## Zr2Ta2AlC3 in P3m1, neutral Al-on-Ta antisite (site 4 of 4), 48-atom cell
optB88-vdW results
density of states within about 0.4 eV of the Fermi energy: 0.379 states/eV per atom

## cubic Hf₃ZrO in Pm-3m, substitutional N on the O site, 1 out of 8
OFR2 results
remark: doubtful: it includes the strain energy of another functional's geometry
ΔE_sub: 1.35 eV

## PtAgCu2 in P4/mmm
LDA results
density of states within about 0.2 eV of the Fermi energy: 0.354 states/eV per atom
mean Fermi velocity ⟨v_F⟩: 7.745 10⁵ m/s

## CaSc2Pd2 in P4/mbm, (100) surface, 3.9 Å film
PET-MAD-S 1.6 (machine-learned potential) results
E_surf: 1.23 J m-2